Within r2SCAN, Ir3Sr on an a-ZrO2 substrate (remark: a learned potential made the glass; this method failed a lab check: effective work function on HfO₂) is found to have a Φm,eff of 3.657 eV.
AlMg on an a-HfO2 substrate was studied in r2SCAN (remark: a learned potential made the glass; this method failed a lab check: effective work function on HfO₂), where its Φm,eff equals 3.433 eV.
Within r2SCAN, crystalline NbTc on an a-ZrO2 substrate, interfacial oxygen 7 nm⁻² (remark: a learned potential made the glass; this method failed its lab check) is found to have a Φm,eff of 4.231 eV.
Within r2SCAN, crystalline CrNb on an a-ZrO2 substrate (remark: a learned potential made the glass; this method failed its lab check) is found to have a Φm,eff of 3.679 eV.
Within r2SCAN, largely disordered HfPt on an a-Al2O3 substrate, interfacial oxygen 7 nm⁻² (remark: a learned potential made the glass; this method failed its lab check) is found to have a Φm,eff of 4.106 eV.
CdIr on amorphous HfO2 was studied in r2SCAN (remark: a learned potential made the glass; this method failed a lab check: effective work function on HfO₂), where its Φm,eff equals 3.887 eV.
crystalline RuTa on an a-HfO2 substrate was studied in r2SCAN (remark: a learned potential made the glass; this method failed its lab check), where its Φm,eff equals 3.987 eV.
Within r2SCAN, crystalline Nb3Tl on amorphous Al2O3 with 4.5 O/nm² between them (remark: a learned potential made the glass; this method failed its lab check) is found to have a Φm,eff of 4.366 eV.